a single Mo adatom on one layer of pseudomorphic Cu on Ir(111) was studied in r2SCAN+rVV10 (remark: this method missed its lab check on metal adatoms; the added element's arrangement is assumed; one such structure, met by chance), where its atomic adsorption energy with respect to the isolated atom, once incorporated into or reconstructing the surface equals -4.763 eV.
Within r2SCAN+rVV10, a single Rh adatom on Mo(110)-(2×1)-O with 0.5 ML of O in threefold hollow sites (remark: this method missed its lab check on metal adatoms; one such structure, met by chance) is found to have an atomic adsorption energy with respect to the isolated atom, once incorporated into or reconstructing the surface of -4.997 eV.
the W monomer on Cu(100) with a quarter of the first-layer atoms replaced by Al was studied in r2SCAN+rVV10 (remark: this method missed its lab check on metal adatoms; functionals disagree on its spin; the added element's arrangement is assumed; one such structure, met by chance), where its atomic adsorption energy with respect to the isolated atom, once incorporated into or reconstructing the surface equals -4.943 eV.
Within r2SCAN+rVV10, a single Mo adatom on Ru(0001), with a full layer of H in fcc hollows (remark: this method missed its lab check on metal adatoms; one such structure, met by chance) is found to have an atomic adsorption energy with respect to the isolated atom, once incorporated into or reconstructing the surface of -3.467 eV.
one W adatom on W(110) with substitutional Sb at x = 0.25 in the first atomic layer was studied in r2SCAN+rVV10 (remark: this method missed its lab check on metal adatoms; the added element's arrangement is assumed; one such structure, met by chance), where its atomic adsorption energy with respect to the isolated atom, once incorporated into or reconstructing the surface equals -9.979 eV.